Simulation summary

Task: estimate the r²SCAN result for CaGe [Cmcm, #63] (ε_biax = -1.5% in the (001) plane).
Answer: N(E) within ~0.2 eV of EF 0.350 states/eV per atom, Fermi-surface average of vF 4.054 10⁵ m/s, strain energy per atom 4.020 meV/atom and mean in-plane normal stress in the tension-positive convention -1.816 GPa

Q: What does GGA-PBEsol give for AlGa3AsP3 [Pm, #6]?
A: The V/N is 20.8 Å^3/atom.